tungsten on gallium's site with extra hydrogen near the interface of amorphous SiO2 on amorphous InGaZnO4, model 2, distance from interface 1 into the amorphous InGaZnO4: 4.0 Å; HSE (remark: one site in one model; includes a wider rearrangement of the stack; an unsure charge correction; not checked against measurements); binding energy (positive if bound) relative to a free H atom (Fermi level at the VBM of amorphous InGaZnO4): 4.71 eV; binding energy (positive if bound) relative to a free H atom (Fermi level at mid-gap of amorphous InGaZnO4): 3.40 eV; binding energy (positive if bound) relative to a free H atom (Fermi level at the CBM of amorphous InGaZnO4): 2.09 eV
H-decorated O vacancy near the interface of amorphous Al2O3 on amorphous InGaZnO4, distance from interface 1 into the amorphous Al2O3: 2.0 Å; r²SCAN (remark: one site in one model; a lower structure may be missing; the passivant doesn't stay bonded at the defect; its depth differs with its charge; not checked against measurements); binding energy (positive if bound) relative to a free H atom (charge +2 before and after): 2.00 eV
an O vacancy with added H near the interface of amorphous HfO2 on amorphous In3GaZn2O8, 1.2 Å into the amorphous In3GaZn2O8 from interface 1; HISS (remark: one site in one model; the defect moves or rebonds away from this site; a lower structure may be missing; the passivant doesn't stay bonded at the defect; not checked against measurements); binding energy (positive if bound) relative to a free H atom (charge +2 before and after): 2.00 eV; binding energy (positive if bound) relative to a free H atom (Fermi level at mid-gap of amorphous In3GaZn2O8): 2.00 eV